| formula | symmetry | system | experiment | functional | remark | heat of formation [eV per atom] |
|---|---|---|---|---|---|---|
| MgTaPt2 | P4/mmm | - | - | HSE06 | doubtful: it includes the strain energy of another functional's geometry | -0.86 |
| W2IrRh5 | Amm2 | - | - | PBEsol | - | -0.32 |
| Sc6Sb2P | P-62m, no. 189 | - | - | OFR2 | - | -0.93 |
| Mg9InGa2 | P4/mmm | - | - | PET-MAD-S 1.6 (machine-learned potential) | - | -0.10 |
| Al2CuCo3 | P3m1, no. 156 | - | - | PET-OMat-S (machine-learned potential) | - | -0.07 |
| CuCs2BrCl6 | I4/mmm, no. 139 | - | - | HSE06 | - | -1.06 |
| Cu4Zn2Si2TeSe7 | P1 | - | - | PET-OMAD-S (machine-learned potential) | - | -0.34 |
| SnPd4Sc2Mg | R-3m, no. 166 | - | - | vdW-DF2 | doubtful: it includes the strain energy of another functional's geometry | -0.75 |
| In2IrSr | Cmcm, no. 63 | - | - | LDA | doubtful: it includes the strain energy of another functional's geometry | -0.44 |
| Ge3Se2Te | P2_1/m, no. 11 | - | - | r2SCAN | doubtful: it includes the strain energy of another functional's geometry | -0.06 |
| Sr4NiPd3Se8 | C2/m | - | - | SevenNet-0 (machine-learned potential) | - | -1.14 |
| InAl3P2As2 | R3m | - | - | HSE06 | - | -0.57 |
| InGeTe3 | P21/m | - | - | MACE-MPA-0 (machine-learned potential) | doubtful: it relaxed to a cell whose proportions differ from the given one's by over 8% | -0.17 |
| SnPdAuAg | F-43m, no. 216 | - | - | r2SCAN | - | -0.19 |
| arsenic trioxide | P2_1, no. 4 | atomically thin sheet, 1-layer | - | MACE-MPA-0+D3(BJ) (machine-learned potential) | - | -1.25 |
| TaCs2Cl6 | P-3m1, no. 164 | - | TaCs2Cl6 (Fm-3m): formation enthalpy = -1711 kJ/mol (single crystal, 298 K) | MS2 | - | -1.77 |
| SbVO4 | P21/c | - | - | r2SCAN | not the ground state | -2.07 |
| HgCu2GeTe2S2 | Pmn2_1, no. 31 | - | - | PBEsol | - | -0.16 |
| SnMoPtSe6 | Cm | - | - | r2SCAN+rVV10 | - | -0.37 |
| InB2P2As | P3m1, no. 156 | - | - | PET-OMAD-S (machine-learned potential) | - | 0.10 |
| Na2IrO4 | C2/m | - | - | vdW-DF-cx | doubtful: it includes the strain energy of another functional's geometry | -1.30 |
| orthorhombic perovskite magnesium titanate | - | - | MgTiO3 (R-3): formation enthalpy = -1576.2 kJ/mol | optPBE-vdW | doubtful: it includes the strain energy of another functional's geometry | -3.14 |
| MgCu2SiSe3Te | Cm | - | - | HSE06 | - | -0.61 |
| InSbSe3 | Cmc21 | sheet, 1 layer | - | r2SCAN+D3(BJ) | - | -0.42 |